DFT results

## TiTaMnPt in F4̄3m
AM05 results
average volume per atom: 14.7 Å³/atom